Computed values

Crystal	System	Functional	Force pulling the H back (at 41.34 fs) [eV/Å]
(2×1)-reconstructed Si₀.₅Ge₀.₅(100) surface with one H bonded to each dimer atom and 4.9 HCl per nm² added afterward	recoil ejection of H from the surface, H atom 1.98 Å below the topmost atom, with 1 H-Ge bond to the surface, 3.443 eV recoil along the outward surface normal, 1.22 nm² cell, 0 K, single trajectory	r2SCAN molecular dynamics	0.00